We ran DFT-PBEsol on the lanthanum yttrium aluminum oxide La2YAlO6 (#4) and found that its CBM effective mass is 0.53 m_e.
When InGa2N3 (Cm) is calculated with DFT-PBE, the a-axis lattice constant is 12.28 Å, the lattice parameter b is 3.329 Å, the lattice parameter c is 7.985 Å, the calculated density is 6.248 g/cm3, the average nearest-neighbor distance ⟨d_NN⟩ is 1.999 Å and the angle between the a and c axes of the conventional cell is 105.1 °.